Relaxed structures from a DFT study of Ni on S's site in free-standing monolayer 1T-SnS2

They can include metastable forms and reference structures, such as a clean host or a free molecule. Learned potentials proposed many of the starting structures, and made any amorphous part.

A slab (NiS71Sn36, charge +1, net moment 1 μB), relaxed in r2SCAN+rVV10:
108
Lattice="21.931 0 0 -10.9655 18.9928 0 0 0 19" pbc="T T F"
S 0.136 4.276 7.709
S 19.966 0.789 7.799
S 3.874 4.314 7.904
S 18.098 4.304 7.879
S -1.853 7.37 8.133
S 1.847 7.391 8.082
S 5.556 7.442 8.126
S 1.773 1.036 8.168
S 5.487 1.035 8.196
S 9.142 1.048 8.236
S 12.773 1.045 8.233
S 16.396 1.026 8.171
S 7.395 4.232 8.165
S 10.998 4.228 8.23
S 14.61 4.219 8.196
S 9.185 7.418 8.215
S 12.803 7.412 8.238
S 16.437 7.404 8.203
S -0.022 10.534 8.213
S 3.656 10.546 8.2
S 7.342 10.585 8.231
S 1.803 13.691 8.24
S 5.47 13.696 8.238
S 3.623 16.847 8.224
S 7.288 16.812 8.215
S -3.669 10.551 8.257
S 10.986 10.596 8.28
S 14.614 10.589 8.286
S -5.509 13.734 8.305
S -1.855 13.701 8.269
S 9.163 13.763 8.296
S 12.768 13.801 8.345
S -7.358 16.899 8.311
S -3.681 16.865 8.269
S -0.027 16.862 8.25
Sn 20.088 3.07 8.467
S 10.944 17.11 8.477
Sn 2.083 3.231 9.139
Sn 0.007 6.304 9.482
Sn 3.721 6.364 9.496
Sn 16.433 3.121 9.605
Sn 5.578 3.162 9.584
Sn 18.276 6.306 9.591
Sn 7.355 6.35 9.633
Sn 1.827 9.484 9.637
Sn 7.27 18.931 9.594
Sn 3.629 0.022 9.711
Sn 9.178 3.167 9.688
Sn 12.802 3.155 9.699
Sn 10.988 6.342 9.7
Sn 14.622 6.331 9.669
Sn -5.488 9.503 9.72
Sn -1.83 9.488 9.686
Sn 5.504 9.512 9.657
Sn 9.158 9.521 9.71
Sn 12.799 9.517 9.735
Sn -0.014 12.648 9.714
Sn 3.643 12.646 9.697
Sn 7.312 12.676 9.721
Sn -1.845 15.819 9.734
Sn 1.804 15.806 9.706
Sn 5.454 15.801 9.703
Sn -3.656 18.988 9.7
Sn -0.012 18.977 9.71
Sn 3.619 18.959 9.683
Sn -7.333 12.703 9.778
Sn -3.672 12.665 9.751
Sn 10.966 12.7 9.78
Sn -5.507 15.849 9.771
Sn -9.192 15.925 9.845
Sn 9.129 15.86 9.775
Sn -0.136 0.292 10.054
S 1.779 5.065 10.817
Ni -1.514 2.838 10.859
S -1.732 5.039 10.908
S 18.37 2.073 11.004
S 3.603 2.239 10.969
S 5.459 5.278 11.02
S 7.311 2.139 11.136
S 14.66 2.103 11.136
S 16.531 5.211 11.063
S 9.141 5.285 11.142
S 0.015 8.318 11.062
S -3.611 8.352 11.128
S 3.636 8.359 11.067
S 7.305 8.429 11.131
S 1.816 11.549 11.15
S 5.449 17.941 11.125
S 10.979 2.111 11.172
S 12.829 5.271 11.159
S 10.975 8.439 11.182
S 14.648 8.409 11.176
S -5.476 11.591 11.215
S -1.821 11.563 11.183
S 5.462 11.572 11.16
S 9.125 11.608 11.203
S 12.796 11.61 11.234
S 3.628 14.747 11.171
S -3.661 14.776 11.218
S -0.011 14.751 11.186
S 7.265 14.756 11.193
S -1.84 17.945 11.184
S 1.808 17.925 11.171
S 8.944 17.923 11.241
S -5.492 17.997 11.189
S -7.322 14.818 11.256
S 10.932 14.803 11.276
S -9.119 18.077 11.291

A slab (NiS71Sn36, charge +1, net moment 1 μB), relaxed in rev-vdW-DF2:
108
Lattice="22.0974 0 0 -11.0487 19.1369 0 0 0 19" pbc="T T F"
S 0.063 4.267 7.84
S 3.851 4.335 7.834
S 20.163 0.917 7.886
S 18.261 4.332 7.885
S 1.841 1.081 7.996
S 5.53 1.053 8.03
S 7.427 4.255 8.018
S -1.843 7.448 8.037
S 1.861 7.442 7.99
S 5.578 7.476 8.002
S -0.002 10.629 8.043
S 3.699 10.627 8.043
S 16.559 1.04 8.104
S 9.218 1.06 8.063
S 12.89 1.056 8.09
S 14.737 4.239 8.104
S 11.076 4.251 8.077
S 9.246 7.45 8.055
S 12.912 7.44 8.087
S 16.578 7.444 8.089
S -3.684 10.632 8.066
S 7.392 10.64 8.064
S 11.069 10.635 8.086
S 14.736 10.632 8.086
S -5.528 13.823 8.076
S -1.844 13.817 8.063
S 1.844 13.814 8.06
S 5.531 13.808 8.076
S 9.222 13.82 8.097
S 12.89 13.829 8.099
S -7.378 17.003 8.073
S -3.686 17 8.061
S -0.001 17.004 8.069
S 3.68 16.997 8.083
S 7.363 16.967 8.092
S 11.049 17.016 8.122
Sn 20.186 3.161 8.828
Sn 2.081 3.275 9.158
Sn 3.741 6.422 9.442
Sn 5.608 3.184 9.473
Sn 9.237 3.185 9.548
Sn 0.024 6.427 9.475
Sn 7.405 6.387 9.51
Sn -1.838 9.585 9.543
Sn 1.853 9.59 9.513
Sn 5.549 9.577 9.531
Sn 0.002 12.758 9.541
Sn 3.683 12.751 9.547
Sn -7.35 19.122 9.536
Sn -3.667 19.124 9.536
Sn 12.885 3.178 9.584
Sn 16.535 3.162 9.6
Sn -3.684 6.406 9.566
Sn 11.069 6.378 9.565
Sn 14.736 6.378 9.582
Sn -5.521 9.58 9.569
Sn 9.228 9.568 9.558
Sn 12.902 9.566 9.577
Sn 7.372 12.743 9.57
Sn 11.06 12.748 9.587
Sn -7.358 12.755 9.573
Sn -3.68 12.76 9.554
Sn -9.193 15.931 9.597
Sn -5.516 15.944 9.559
Sn -1.838 15.94 9.55
Sn 1.835 15.934 9.556
Sn 5.502 15.914 9.576
Sn 9.195 15.909 9.601
Sn -0.001 19.124 9.56
Sn 3.659 19.113 9.586
Sn 7.319 19.061 9.576
Sn 11.029 19.072 9.599
S 1.836 5.169 10.837
S 3.626 2.193 10.899
S 5.513 5.304 10.944
S 7.357 2.132 11.016
S 9.203 5.313 11.027
S -3.666 8.527 11.045
S 0.044 8.504 10.998
S 3.68 8.465 10.986
S 7.368 8.488 11.018
S -1.828 11.691 11.034
S 1.849 11.68 11.022
S 5.517 11.668 11.038
S -3.677 14.886 11.042
S -0.002 14.871 11.038
S -5.518 18.094 11.029
S -1.846 18.068 11.038
S 11.035 2.116 11.055
S 14.699 2.108 11.081
S 12.896 5.311 11.064
S 16.605 5.302 11.056
S -1.76 5.479 11.104
S 11.055 8.499 11.052
S 14.747 8.503 11.062
S -5.512 11.699 11.054
S 9.212 11.68 11.058
S 12.902 11.691 11.066
S -7.348 14.887 11.063
S 3.668 14.855 11.05
S 7.351 14.855 11.069
S 11.054 14.883 11.078
S 5.491 18.024 11.07
S 9.14 18.036 11.096
S -9.142 18.076 11.077
S 1.822 18.051 11.057
S 18.291 1.993 11.166
Ni 19.758 3.477 11.158

A slab (NiS71Sn36), relaxed in rev-vdW-DF2:
108
Lattice="22.0974 0 0 -11.0487 19.1369 0 0 0 19" pbc="T T F"
S 1.874 0.811 7.671
S -0.201 4.407 7.673
S 3.874 4.363 7.8
S 5.547 1.05 8.132
S -1.895 7.484 8.129
S 1.842 7.47 8.135
S -7.356 16.943 8.128
S 7.361 4.237 8.221
S 5.508 7.446 8.223
S 16.548 7.424 8.226
S -3.691 10.642 8.206
S 14.711 10.62 8.227
S 0.006 10.658 8.224
S -5.52 13.808 8.206
S 12.861 13.808 8.227
S -3.658 17.002 8.222
S 9.224 1.06 8.279
S 12.916 1.062 8.342
S 20.247 1.058 8.25
Sn 1.806 3.168 8.316
S 11.05 4.235 8.301
S 14.764 4.229 8.318
S 18.516 4.187 8.325
S 9.192 7.434 8.264
S 12.872 7.423 8.27
S 3.688 10.647 8.282
S 7.351 10.642 8.304
S 11.022 10.626 8.272
S -1.823 13.831 8.25
S 1.867 13.842 8.307
S 5.536 13.844 8.345
S 9.203 13.86 8.321
S 0.031 17.022 8.305
S 11.042 17.13 8.324
S 16.607 1.067 8.364
S 3.713 17.028 8.358
S 7.386 17.038 8.365
Sn -0.053 6.371 9.512
Sn -7.399 19.095 9.51
Sn 5.447 3.146 9.593
Sn 3.606 6.333 9.596
Sn 7.33 6.358 9.7
Sn 18.411 6.361 9.677
Sn -1.85 9.57 9.678
Sn 1.823 9.574 9.714
Sn 12.877 9.561 9.734
Sn 16.568 9.564 9.697
Sn -3.686 12.756 9.706
Sn 0.004 12.764 9.748
Sn 14.725 12.756 9.698
Sn -5.527 15.939 9.677
Sn -1.834 15.948 9.747
Sn 12.872 15.953 9.677
Sn -3.687 19.118 9.711
Sn 11.062 0.001 9.801
Sn 18.491 0.045 9.839
Sn 0.094 0.238 9.817
Sn -1.588 3.152 9.819
Sn 9.182 3.178 9.758
Sn 12.912 3.189 9.806
Sn 16.659 3.196 9.82
Sn 11.031 6.368 9.759
Sn 14.73 6.368 9.753
Sn 5.501 9.553 9.761
Sn 9.189 9.559 9.76
Sn 3.69 12.768 9.804
Sn 7.376 12.776 9.808
Sn 11.038 12.762 9.756
Sn 1.862 15.959 9.814
Sn 9.256 16.018 9.821
Sn 14.772 0.015 9.851
Sn 5.557 15.975 9.852
Ni 1.079 2.749 10.593
S 3.256 2.121 10.833
S 1.623 4.951 10.837
S 5.364 5.223 11.093
S -1.803 5.419 11.139
S -0.004 8.442 11.113
S -9.099 18.055 11.138
S -5.581 18.103 11.11
S 7.236 2.121 11.171
S 9.136 5.303 11.226
S 16.595 5.352 11.243
S 3.613 8.396 11.175
S 7.32 8.449 11.228
S -3.681 8.506 11.161
S 11.03 8.494 11.236
S 14.732 8.512 11.209
S -5.529 11.692 11.182
S -1.85 11.678 11.194
S 1.828 11.672 11.239
S 12.896 11.692 11.21
S -7.364 14.886 11.16
S -3.701 14.886 11.193
S 11.091 14.886 11.244
S -1.868 18.074 11.237
S 11.014 2.133 11.272
S 14.765 2.153 11.307
S 18.543 2.167 11.307
S 12.873 5.327 11.259
S 5.513 11.662 11.275
S 9.208 11.674 11.262
S -0.011 14.879 11.252
S 3.69 14.882 11.306
S 7.406 14.9 11.309
S 1.843 18.082 11.304
S 5.57 18.1 11.329
S 9.307 18.166 11.307

A slab (NiS71Sn36, charge -1, net moment 1 μB), relaxed in rev-vdW-DF2:
108
Lattice="22.0974 0 0 -11.0487 19.1369 0 0 0 19" pbc="T T F"
S 1.939 0.828 7.655
S -0.157 4.453 7.657
S 3.877 4.364 7.836
S 5.564 1.046 8.134
S -1.9 7.489 8.129
S 1.846 7.483 8.136
S -7.353 16.937 8.127
S 7.362 4.237 8.231
S 5.509 7.447 8.231
S 16.548 7.417 8.234
S -3.691 10.644 8.19
S 14.708 10.618 8.22
S 0 10.662 8.199
S -5.518 13.808 8.189
S -1.825 13.83 8.223
S 12.856 13.812 8.233
S -3.656 16.995 8.198
S 20.212 1.037 8.266
S 9.23 1.061 8.267
S 12.911 1.061 8.329
Sn 1.792 3.162 8.325
S 11.048 4.234 8.3
S 14.766 4.23 8.327
S 9.188 7.431 8.267
S 12.873 7.421 8.273
S 7.35 10.641 8.3
S 11.022 10.627 8.272
S 3.692 10.651 8.267
S 1.869 13.843 8.279
S 5.532 13.84 8.329
S 9.205 13.863 8.326
S 0.033 17.023 8.279
S 3.708 17.025 8.338
S 16.597 1.069 8.363
S 18.514 4.189 8.359
S 7.383 17.029 8.363
S 11.043 17.13 8.357
Sn -0.052 6.37 9.514
Sn -7.398 19.097 9.512
Sn 5.442 3.139 9.616
Sn 3.599 6.333 9.616
Sn 7.326 6.356 9.71
Sn 18.419 6.36 9.703
Sn -1.849 9.57 9.665
Sn 1.823 9.577 9.696
Sn 12.876 9.56 9.732
Sn 16.568 9.564 9.689
Sn -3.686 12.756 9.684
Sn 0.004 12.764 9.717
Sn 14.725 12.757 9.688
Sn -5.527 15.94 9.663
Sn -1.834 15.948 9.717
Sn 12.876 15.961 9.701
Sn -3.685 19.116 9.695
Sn 11.063 0.001 9.782
Sn 14.773 0.015 9.84
Sn 18.493 0.046 9.838
Sn 9.18 3.176 9.757
Sn 12.911 3.186 9.804
Sn 16.66 3.189 9.84
Sn 11.031 6.366 9.76
Sn 14.735 6.365 9.762
Sn 5.499 9.551 9.757
Sn 9.187 9.559 9.76
Sn 3.691 12.769 9.783
Sn 7.374 12.778 9.804
Sn 11.038 12.768 9.761
Sn 1.863 15.96 9.785
Sn 5.558 15.976 9.839
Sn 9.251 16.024 9.838
Sn 0.091 0.235 9.878
Sn -1.594 3.152 9.879
Ni 1.24 2.839 10.659
S 3.345 2.099 10.895
S 1.649 5.031 10.893
S 5.385 5.235 11.109
S 0 8.469 11.102
S -5.555 18.09 11.101
S 7.258 2.116 11.174
S 9.142 5.304 11.229
S -1.8 5.508 11.183
S 3.621 8.416 11.175
S -3.691 8.527 11.156
S 7.323 8.456 11.229
S 11.031 8.495 11.236
S 14.727 8.516 11.207
S -5.524 11.696 11.169
S -1.85 11.686 11.172
S 1.829 11.685 11.217
S 12.897 11.686 11.207
S -7.351 14.867 11.155
S -3.694 14.881 11.171
S -0.01 14.879 11.223
S -9.021 18.016 11.18
S -1.856 18.068 11.216
S 11.009 2.127 11.265
S 18.473 2.14 11.345
S 14.744 2.154 11.31
S 12.868 5.329 11.262
S 16.583 5.355 11.26
S 5.505 11.66 11.265
S 9.208 11.67 11.261
S 3.682 14.879 11.285
S 7.397 14.882 11.309
S 11.088 14.874 11.259
S 1.837 18.075 11.285
S 5.559 18.094 11.32
S 9.25 18.12 11.343

A slab (NiS71Sn36, charge -2, net moment 2 μB), relaxed in r2SCAN+rVV10:
108
Lattice="21.931 0 0 -10.9655 18.9928 0 0 0 19" pbc="T T F"
S 1.973 0.771 7.659
S -0.174 4.489 7.659
S 3.853 4.335 7.906
S 5.535 1.046 8.178
S -1.875 7.442 8.166
S 1.846 7.436 8.178
S -3.657 10.577 8.223
S 0.022 10.597 8.23
S -5.462 13.703 8.224
S -7.285 16.813 8.167
S -3.605 16.879 8.23
S 20.057 1.029 8.291
S 9.172 1.053 8.296
S 7.306 4.212 8.267
S 10.982 4.214 8.33
S 5.473 7.387 8.267
S 9.131 7.382 8.301
S 12.787 7.368 8.307
S 16.434 7.371 8.272
S 14.613 10.547 8.255
S 3.67 10.583 8.296
S 7.312 10.569 8.33
S 10.946 10.555 8.307
S -1.797 13.735 8.254
S 1.867 13.743 8.308
S 12.773 13.712 8.272
S 0.042 16.904 8.308
S 12.825 1.061 8.358
S 16.474 1.063 8.393
Sn 1.732 3.11 8.361
S 14.657 4.208 8.36
S 18.374 4.178 8.396
S 5.504 13.741 8.358
S 9.145 13.755 8.36
S 3.694 16.905 8.365
S 7.33 16.901 8.393
S 10.977 16.989 8.396
Sn -0.035 6.309 9.53
Sn -7.347 18.974 9.53
Sn 5.389 3.121 9.646
Sn 3.57 6.272 9.646
Sn -3.634 6.33 9.725
Sn 7.273 6.31 9.724
Sn -5.473 9.502 9.706
Sn -1.82 9.5 9.682
Sn 1.821 9.504 9.711
Sn 12.79 9.495 9.75
Sn -7.3 12.667 9.706
Sn -3.646 12.667 9.698
Sn 0.016 12.671 9.728
Sn -9.129 15.846 9.725
Sn -5.476 15.832 9.682
Sn -1.811 15.837 9.729
Sn -3.652 18.984 9.711
Sn 10.986 0.01 9.792
Sn 14.67 0.022 9.849
Sn 18.366 0.052 9.848
Sn 9.111 3.16 9.769
Sn 12.82 3.171 9.815
Sn 10.955 6.324 9.775
Sn 14.636 6.325 9.779
Sn 5.465 9.476 9.769
Sn 9.127 9.491 9.774
Sn 3.674 12.675 9.792
Sn 7.328 12.683 9.814
Sn 10.968 12.678 9.779
Sn 1.859 15.845 9.795
Sn 5.526 15.859 9.849
Sn 0.106 0.235 9.88
Sn -1.571 3.139 9.88
Sn 16.546 3.172 9.856
Sn 9.193 15.909 9.856
Ni 1.245 2.829 10.702
S 3.403 2.074 10.957
S 1.67 5.075 10.957
S 5.369 5.21 11.116
S 0.018 8.415 11.099
S -5.497 17.967 11.099
S 7.214 2.106 11.173
S 9.09 5.281 11.226
S -1.788 5.5 11.184
S 3.604 8.36 11.173
S 7.291 8.397 11.226
S 10.955 8.435 11.232
S -3.668 8.48 11.161
S 14.63 8.458 11.206
S -5.471 11.614 11.167
S -1.823 11.613 11.167
S 1.828 11.605 11.21
S 12.812 11.606 11.206
S -7.283 14.741 11.161
S -3.648 14.773 11.167
S -0.001 14.771 11.215
S -8.924 17.86 11.184
S -1.829 17.939 11.21
S 10.945 2.118 11.257
S 14.634 2.142 11.301
S 18.327 2.118 11.341
S 12.782 5.295 11.257
S 16.465 5.328 11.26
S 5.478 11.585 11.257
S 9.149 11.588 11.257
S 3.669 14.771 11.276
S 7.345 14.768 11.301
S 11.019 14.76 11.26
S 1.833 17.95 11.276
S 5.518 17.958 11.309
S 9.17 17.978 11.341

A slab (NiS71Sn36, charge -2, net moment 2 μB), relaxed in rev-vdW-DF2:
108
Lattice="22.0974 0 0 -11.0487 19.1369 0 0 0 19" pbc="T T F"
S 1.934 0.805 7.649
S -0.178 4.462 7.65
S 3.888 4.371 7.838
S 5.565 1.047 8.13
S -1.901 7.479 8.12
S 1.847 7.485 8.13
S -7.364 16.941 8.12
S 7.349 4.241 8.227
S 5.505 7.433 8.226
S 16.546 7.417 8.231
S -3.702 10.648 8.183
S 14.714 10.621 8.216
S 0.01 10.67 8.192
S -5.519 13.796 8.183
S -1.823 13.832 8.22
S 12.855 13.81 8.23
S -3.644 17.001 8.193
S 20.204 1.034 8.262
S 9.231 1.05 8.263
S 12.913 1.061 8.33
Sn 1.785 3.157 8.326
S 11.06 4.24 8.297
S 14.759 4.232 8.326
S 9.189 7.431 8.267
S 12.871 7.41 8.27
S 7.361 10.647 8.296
S 11.012 10.631 8.27
S 3.683 10.659 8.262
S 1.87 13.836 8.277
S 5.534 13.842 8.329
S 9.203 13.855 8.324
S 0.027 17.028 8.277
S 3.716 17.03 8.337
S 16.597 1.062 8.366
S 18.515 4.193 8.356
S 7.376 17.032 8.366
S 11.047 17.128 8.355
Sn -0.051 6.369 9.508
Sn -7.4 19.097 9.507
Sn 5.44 3.139 9.618
Sn 3.597 6.331 9.618
Sn 7.323 6.354 9.71
Sn 18.42 6.363 9.698
Sn -1.848 9.569 9.659
Sn 1.823 9.575 9.691
Sn 12.875 9.56 9.732
Sn 16.569 9.565 9.686
Sn -3.686 12.756 9.681
Sn 0.004 12.763 9.715
Sn 14.726 12.756 9.685
Sn -5.527 15.941 9.659
Sn -1.835 15.949 9.715
Sn 12.879 15.96 9.697
Sn -3.686 19.118 9.692
Sn 11.061 0.002 9.783
Sn 14.772 0.015 9.841
Sn 18.494 0.046 9.846
Sn 9.176 3.177 9.757
Sn 12.908 3.187 9.804
Sn 16.66 3.19 9.841
Sn 11.029 6.366 9.761
Sn 14.734 6.366 9.761
Sn 5.498 9.548 9.757
Sn 9.186 9.558 9.76
Sn 3.691 12.768 9.782
Sn 7.373 12.775 9.803
Sn 11.038 12.766 9.76
Sn 1.862 15.959 9.786
Sn 5.558 15.975 9.84
Sn 9.251 16.023 9.84
Sn 0.094 0.235 9.871
Sn -1.591 3.154 9.873
Ni 1.282 2.867 10.677
S 3.369 2.091 10.914
S 1.655 5.062 10.914
S 5.385 5.236 11.111
S 0.007 8.465 11.099
S -5.556 18.1 11.099
S 7.245 2.108 11.177
S 9.145 5.317 11.233
S -1.804 5.513 11.18
S 3.607 8.411 11.176
S -3.701 8.524 11.155
S 7.336 8.451 11.233
S 11.023 8.491 11.238
S 14.737 8.513 11.209
S -5.524 11.695 11.167
S -1.85 11.695 11.17
S 1.828 11.684 11.215
S 12.9 11.696 11.208
S -7.359 14.859 11.154
S -3.687 14.877 11.17
S -0.019 14.873 11.224
S -9.018 18.008 11.179
S -1.858 18.067 11.216
S 11.021 2.123 11.268
S 14.739 2.152 11.312
S 12.87 5.329 11.263
S 16.584 5.365 11.26
S 5.508 11.672 11.267
S 9.209 11.67 11.262
S 3.69 14.875 11.287
S 7.392 14.877 11.311
S 11.097 14.869 11.259
S 1.836 18.084 11.288
S 5.555 18.091 11.324
S 9.244 18.119 11.35
S 18.472 2.135 11.351
